DFT results

Within PBE, alpha-MnS (remark: not the ground state) is found to have a magnetic moment of 2.21 μB per atom.